DFT results

We ran GGA-PBE on rock-salt NbC (Fm-3m) and found that its formation enthalpy is -0.62 eV atom⁻¹. Measurements on NbC (Fm-3m) find a formation enthalpy of -140.6 kJ/mol (face-centred cubic).
When a Fe-on-Cr substitution (Fe_{Cr}) (7-fold site) in monoclinic Cr5Te8 (C2/m) (1-in-10 replacement) is calculated with DFT-LDA (remark: doubtful), the substitutional energy is 0.08 eV.